Within DFT-LDA, K5H4F (space group No. 166) is found to have a volume per atom of 19 Å^3/atom.
Within r2SCAN meta-GGA, GdLa6Se8 (space group No. 225) is found to have a ΔE_f of -2.3 eV per atom.
Within PET-MAD-S 1.6 (machine-learned potential), ZnMgSe2 (space group No. 187) is found to have a bulk modulus of 56 GPa.
Within PET-OMAD-S (machine-learned potential), InB3PBi3 (space group No. 25) is found to have a bulk modulus of 69 GPa.
Within SevenNet-l3i5 (machine-learned potential), KScS2 (space group P63/mmc) is found to have a VRH shear modulus G of 29.33 GPa, a Young's modulus E in the Hill approximation of 74.15 GPa, a stiffness matrix element C11 of 92.69 GPa, a stiffness matrix element C12 of 32.85 GPa, a stiffness matrix element C13 of 30.49 GPa and a stiffness matrix element C33 of 98.08 GPa.
SrCaY4O8 (space group F-43m) was studied in HSE06 hybrid DFT, where its volume per atom equals 16 Å^3/atom.
Within HSE06+D3, Pt5S8Se2 (space group No. 164) (at 1 GPa) is found to have a calculated band gap of 0.8 eV.
Within HSE06+D3(BJ), ScAl2B5N8 (space group P3m1) is found to have an average DOS within approximately ±0.4 eV of the Fermi level of 0.066 states/eV per atom.